* monoclinic Ag2 In2 S5 Zn1 (010) surface (No. 8), 7.9 Å film: PET-OMAD-S (machine-learned potential) surface energy 0.4 J/m²
* cubic Ge2 Pt1 (111) surface (No. 225), 10.4 Å film: optB88-vdW surface energy 0.7 J/m²
* tetragonal Fe5 Ni1 Pd3 Pt1 (110) surface (No. 99), 5.6 Å film: HSE03 (remark: doubtful: it includes the strain energy of another functional's geometry) surface energy 1.7 J/m²
* rock-salt YSe (001) surface (No. 225), 11.4 Å film: r2SCAN surface energy 0.5 J/m²
* cubic At1 K1 (001) surface (No. 225), 14.4 Å film: HSE06 surface energy 0.1 J/m²
* Ba2IrPdIn4 (Amm2), (110) surface, 9.8 Å film: r2SCAN+D3(BJ)-ATM (remark: doubtful: it includes the strain energy of another functional's geometry) surface energy 1.0 J/m²
* tetragonal Ag1 Cu2 Mg1 (100) surface (No. 119), 7.7 Å film: r2SCAN+D4 surface energy 1.4 J/m²
* tetragonal Cu1 Ga2 La1 Zn1 (100) surface (No. 119), 6.4 Å film: LDA (remark: doubtful: it includes the strain energy of another functional's geometry) surface energy 1.5 J/m²
* cubic Ag1 Au1 Sb1 (110) surface (No. 216), 13.6 Å film: PET-MAD-S 1.6 (machine-learned potential) surface energy 0.5 J/m²
* Co3Al4 (R-3m), (10-11) surface, 10.2 Å film: r2SCAN+rVV10 surface energy 2.3 J/m²
* tetragonal ordered FeGe0.5Si0.5 (110) surface (No. 123), 3.9 Å film: PET-OMat-S (machine-learned potential) surface energy 1.2 J/m²
* tetragonal Au1 Sn1 Sr1 Zn2 (100) surface (No. 107), 8.9 Å film: mBEEF (remark: doubtful: it includes the strain energy of another functional's geometry) surface energy 0.8 J/m²
* orthorhombic Ba5 Sb4 (001) surface (No. 64), 18.0 Å film: SCAN+rVV10 (remark: doubtful: it includes the strain energy of another functional's geometry) surface energy 0.5 J/m²
* tetragonal Rh1 Ti2 (110) surface (No. 139), 8.6 Å film: r2SCAN+D3(BJ)-ATM surface energy 2.5 J/m²
* tetragonal ordered Ga0.2Al0.8N (100) surface (No. 82), 7.0 Å film: r2SCAN surface energy 4.4 J/m²
* monoclinic Rb1 Se2 Ti1 (001) surface (No. 15), 8.3 Å film: r2SCAN+rVV10 (remark: doubtful: it includes the strain energy of another functional's geometry) surface energy 0.7 J/m²
* rhombohedral Cu2 Ni2 Ru1 (11-20) surface (No. 166), 6.4 Å film: rMS-RPBEl (remark: doubtful: it includes the strain energy of another functional's geometry) surface energy 2.2 J/m²
* hexagonal In3 Ir2 Mg3 Pt1 (10-10) surface (No. 189), 19.7 Å film: r2SCAN+SOC (remark: doubtful: it includes the strain energy of another functional's geometry) surface energy 1.2 J/m²
* rhombohedral Co1 La2 Ni1 O6 (11-20) surface (No. 148), 10.9 Å film: r2SCAN surface energy 1.3 J/m²
* tetragonal Cu2 Pr1 Si2 (100) surface (No. 139), 6.0 Å film: PBEsol surface energy 1.7 J/m²
* tetragonal Hg1 Se4 Si1 Tl2 (001) surface (No. 121), 13.4 Å film: PBEsol surface energy 0.6 J/m²
* monoclinic Nb2 Pt5 Rh5 (100) surface (No. 12), 10.4 Å film: HISS (remark: doubtful: it includes the strain energy of another functional's geometry) surface energy 2.5 J/m²
* BaIr4Ge6 (I-42m), (001) surface, 4.5 Å film: r2SCAN+rVV10+SOC surface energy 1.5 J/m²
* rhombohedral Hf1 P2 Y1 (11-20) surface (No. 166), 3.8 Å film: HSE06 (remark: doubtful: it includes the strain energy of another functional's geometry) surface energy 1.4 J/m²
* orthorhombic Ag4 Pd3 (100) surface (No. 71), 7.0 Å film: PET-OMat-S (machine-learned potential) surface energy 1.1 J/m²
* monoclinic Ba2 Li3 N4 Nb1 (001) surface (No. 15), 9.6 Å film: PBEsol surface energy 0.9 J/m²
* trigonal Mg1 O3 Zn2 (11-20) surface (No. 164), 7.5 Å film: OFR2 (remark: doubtful: it includes the strain energy of another functional's geometry) surface energy 1.9 J/m²
* CaCoNi2Ga4 (R-3m), (11-20) surface, 10.0 Å film: r2SCAN+rVV10 surface energy 1.5 J/m²
* Ru3Pt2Ag (Cm), (010) surface, 8.1 Å film: mBEEF (remark: doubtful: it includes the strain energy of another functional's geometry) surface energy 2.2 J/m²
* trigonal Al2 Ni1 Ti1 (11-20) surface (No. 156), 8.4 Å film: vdW-DF-cx (remark: doubtful: it includes the strain energy of another functional's geometry) surface energy 1.7 J/m²
* hexagonal C2 Nb4 Sn1 Zn1 (11-20) surface (No. 187), 6.3 Å film: PET-MAD-S 1.6 (machine-learned potential) surface energy 2.3 J/m²
* ZrTiNb2N4 (P3m1), (11-20) surface, 7.5 Å film: PBEsol surface energy 2.8 J/m²